{"formula": "InGaZnO4 (amorphous, low density, 5.53 g/cm³)", "case": "In atom (neighbours O at 2.07, 2.11, 2.15, 2.15 and 2.29 Å; H at 2.01 Å; nearest metal Ga at 3.00 Å; 2.01 Å from the defect) at an O vacancy holding one H (charge 0; as H on metal; the missing O was bonded to 2 In, 1 Ga and 1 Zn; nearest metals Zn at 1.6 Å, In at 2.1 Å, In at 2.7 Å, Ga at 3.2 Å and Zn at 3.5 Å)", "xc": "LAK on r2SCAN geometries", "remark": "not checked against measurements; a learned potential made the glass; the isotropic part lacks core polarization; this form is never the stable one in HSE06", "isotropic ¹¹⁵In hyperfine coupling [MHz]": 275, "principal ¹¹⁵In hyperfine value (smallest in size) [MHz]": 253, "principal ¹¹⁵In hyperfine value (middle in size) [MHz]": 255, "principal ¹¹⁵In hyperfine value (largest in size) [MHz]": 316}